Calculated properties

HSE06 on r2SCAN geometries gives an O atom (bonded to 2 In and 1 Ga; 3.42 Å from the defect) at an O vacancy (charge +2; the missing O was bonded to 3 In and 1 Ga; nearest metals In at 2.0 Å, In at 2.2 Å, Ga at 2.4 Å, In at 2.8 Å and Zn at 3.6 Å) in low-density amorphous InGaZnO₄ (4.75 g/cm³) (remark: such values missed their lab check; a learned potential made the glass; includes a lasting rearrangement of the glass) a ¹⁷O quadrupole coupling constant (C_Q) of 5.27 MHz.
ωB97M-V/C-PCM//B3LYP-D4 gives F⁻-induced cleavage of the Ge–O bond in a Ge(OH)₃-OSiH₃ cluster representing the oxide of SiGe in water (6 added explicit waters, c(etchant) = 1 mol/L, along the associative path) (remark: this method missed its lab check) a Gibbs free energy barrier at 25 °C (largest rise from the reactants or any preceding minimum) of 56.0 kJ/mol and a log10(k_Eyring/s⁻¹) per bond at 25 °C with 1 mol/L etchant of 3.0.
r2SCAN+rVV10//rev-vdW-DF2 gives the reaction Mo(C₆H₆)₂(g) + 2/3 Si₃H₈(g) → MoSi₂(s) + 2 C₆H₆(g) + 8/3 H₂(g) (remark: this method missed its lab check, putting depositions too far uphill) a reaction energy from total electronic energies of -3.42 eV, a Gibbs free energy of reaction at 200 °C and 1 bar partial pressure of each gas of -5.11 eV, a Gibbs free energy of reaction at 300 °C and 1 bar partial pressure of each gas of -5.44 eV and a Gibbs free energy of reaction at 400 °C and 1 bar partial pressure of each gas of -5.77 eV.
DD-PBE0 on HSE06 geometries predicts that a complex of the copper interstitial and substitutional lanthanum on the aluminum site in α-Al₂O₃ (space group R-3c) (charge +3, spin 1, about C1 symmetry, nucleus: La with 9 O at 2.12 to 2.89 Å, part of the defect, 4.09 Å from the atom with the most spin) has a spin-up minus spin-down electron count in the atom's Voronoi cell of 0.003 electrons.